DFT results

* AlSiCN [Pmn21], temperature: 300, grain: 20: Boltzmann equation in r2SCAN directionally averaged lattice thermal conductivity κ_L at 300 K from the r2SCAN phonon BTE 255.10 W/(m·K), worst-direction phonon thermal conductivity k_ph at 300 K (Boltzmann transport, r2SCAN) 235.01 W/(m·K), highest-to-lowest directional ratio of lattice thermal conductivity κ_l at 300 K obtained by solving the BTE with r2SCAN force constants 1.25, mean relative phonon linewidth at 300 K (BTE, r2SCAN) 0.18 %, relative coherence contribution to the lattice thermal conductivity at 300 K (BTE, r2SCAN) 0.05 %, r2SCAN orientationally averaged lattice thermal conductivity κ_lat for 20 nm grains at 300 K 27.5 W/(m·K)